## α-cristobalite SiO2(101) surface with 4.9 single silanol groups per nm², band of the bend of OH bonded to Si (mixed with the Si-O stretch of OH bonded to Si; motion of the slab's own bonds; 2 modes per cell) at the reacting site after the step O-Hf(C5H5)(NMe2)2* → O-HfH(C5H5)(NMe2)* + MeN=CH2 (earlier: HfCp(NMe2)3 binds at O-H and loses NMe2 as HNMe2), 1.6 nm² per periodic cell
DFT-PBEsol results
remark: not checked against measurements; the product may have lower forms; rough, from few k-points
integrated IR absorption intensity per cell, summed over both in-plane polarisations: 83 km/mol

## H–Si(100)(2×1) with one Si–H bond per dimer atom, band of the antisymmetric deformation of CH3 bonded to Al (4 modes per cell) at the reacting site after the step Si-H* + AlMe3 → Si-AlMe2* + CH4, 1.2 nm² per periodic cell
DFT-PBEsol results
remark: not checked against measurements; the product may have lower forms
IR intensity per cell from the dynamic dipole normal to the surface: 5.3 km/mol

## β-Si3N4(0001) with 6.0 NH2 and 6.0 NH per nm², band of the symmetric N-H stretch of weakly hydrogen-bonded NH2 bonded to Si (one mode per cell) at the reacting site before the step N-H* + SiH2I2 → N-SiH2I* + HI, 1.5 nm² cell
DFT-PBEsol results
remark: not checked against measurements; rough, from few k-points
integrated IR absorption intensity per cell, summed over both in-plane polarisations: 230 km/mol

## OH-terminated α-Al2O3(0001) with 15.3 bridging OH nm⁻², band of the Hf-O stretch of O bonded to two Al and Hf (mixed with the skeletal bend at Al bonded to six O; Al-O stretch of O bonded to two Al and Hf; one mode per cell) at the reacting site after the step O-H* + HfI4 → O-HfI3* + HI, 1.4 nm² per periodic cell
rev-vdW-DF2 results
remark: not checked against measurements; the product may have lower forms
IR intensity per cell from the dynamic dipole normal to the surface: 120 km/mol